Simulation summary

[PBEsol] orthorhombic In2BiO2 (Fmmm, #69): mean atomic volume = 18.7 Å³/atom
[r2SCAN+SOC] tetragonal HfNbSn (100) surface (I4/mmm, #139), 6.0 Å film (remark: doubtful: it includes the strain energy of another functional's geometry): E_surf = 2.04 J/m2
[r²SCAN] tetragonal LaYO2Te (I4mm, #107), Te-site Sb (Sb_Te), 1 in 5: unit-cell parameter a = 4.014 angstrom, c = 13.00 angstrom, average nearest-neighbor distance at the 22-coordinate dopant site = 3.801 angstrom, relative variation of the volume per atom = 0.686 %
[vdW-DF-C09] ZrO2 (P42/nmc), Rh substituting for Zr, 1 in 16: calculated E_LUMO − E_HOMO = 0.320 eV
[r2SCAN+D4] pyrite LiO2: DOS near EF (about ±0.4 eV) = 1.201 states/eV per atom
[PBEsol] hexagonal MgTi4InN2 (11-20) surface (P-6m2, #187), 6.1 Å film: DOS near EF (about ±0.2 eV) = 0.798 states/eV per atom
[PBEsol] orthorhombic Ta3MoSi2 (110) surface (Fmm2, #42), 4.3 Å film: calculated VBM–CBM gap = 0.00 eV
[PET-MAD-S 1.6 (machine-learned potential)] monoclinic PdAuAg (C2, #5): bulk elastic modulus = 124 GPa
[r2SCAN+rVV10] rhombohedral Co2Pt2Ni3 (11-20) surface (R-3m, #166), 5.2 Å film: magnetization M = 1.04 Bohr magnetons per atom
[HSE06] cubic Li3Tl (Fm-3m, #225), neutral O interstitial defect (O_i), 32-atom cell, Li-rich (remark: doubtful: it includes the strain energy of another functional's geometry): E_f = -3.33 eV
[r²SCAN] GeSi3C3Sn (Amm2), (010) surface, 13.8 Å film (remark: doubtful): DOS near EF (about ±0.2 eV) = 0.268 states/eV per atom
[PBEsol] cubic MgScAu2 (110) surface (Fm-3m, #225), 14.0 Å film: DOS near EF (about ±0.2 eV) = 0.566 states/eV per atom
[HSE06] orthorhombic BaUO4 (Pbcm, #57): calculated largest gap near EF = 4.101 eV, calculated E_LUMO − E_HOMO = 4.101 eV
[r2SCAN+rVV10+SOC] monoclinic Ga5Al3P6As2 (Cm, #8), Al-site Pb (Pb_Al) (next to 3 As and 1 P), 1 in 6 (remark: doubtful: it includes the strain energy of another functional's geometry): substitution energy = 2.66 eV
[r2SCAN+D3(BJ)-ATM+SOC] HfTi5V2N4 (Pm), Mo substituting for V (site 1 of 2), 25% Mo: DOS near EF (about ±0.4 eV) = 0.518 states/eV per atom
[r²SCAN] tetragonal Sr8Sb5Te (I-4, #82), neutral Sr vacancy (V_Sr) (site 1 of 2), 28-atom cell: average outward movement of the atoms coordinating the defect site = -0.030 angstrom, displacement d_max of the most displaced host atom = 0.538 angstrom
[PBEsol] tetragonal Ca2Pt7ZnP3 (I-4m2, #119), Pt-site Au (Au_Pt) (site 1 of 4), 1 in 14: DOS near EF (about ±0.4 eV) = 0.321 states/eV per atom
[vdW-DF-cx] tetragonal BaPdN (P42/mmc, #131), N-site Cl (Cl_N), 1 in 8: DOS near EF (about ±0.4 eV) = 0.459 states/eV per atom
[MS-PBEl] trigonal Hf2TiC3 (P-3m1, #164), C-site Si (Si_C) (site 3 of 4), 1 in 24 (remark: doubtful: it includes the strain energy of another functional's geometry): substitution energy = 3.69 eV
[r²SCAN] Au5Ga2Ge2 (C2/m), Zn substituting for Ga, 1 in 6: substitution energy = -0.09 eV
[PBEsol] monoclinic Na2In2SiS6 (Cc, #9), S-site Se (Se_S) (site 1 of 6), 1 in 24: substitution energy = 0.22 eV
[PBEsol+DMFT] trigonal Pd2TeSe6 (P-31m, #162): maximum long-time d-shell magnetic moment in the paramagnetic phase = 0.063 μ_B, largest instantaneous d-shell magnetic moment = 0.927 μ_B, quasiparticle mass renormalization = 1.042
[r2SCAN+SOC] MoReS3Se (Cm), sheet, 2 layers: calculated VBM–CBM gap = 0.00 eV
[r²SCAN] tetragonal WRu3CoSi5 (P4mm, #99), Ru-site Mn (Mn_Ru) (next to 1 Co, 4 Ru, 8 Si and 1 W), 1 in 12: unit-cell parameter a = 2.902 angstrom, c = 14.51 angstrom, average nearest-neighbor distance at the 14-coordinate dopant site = 2.641 angstrom, relative variation of the volume per atom = -0.674 %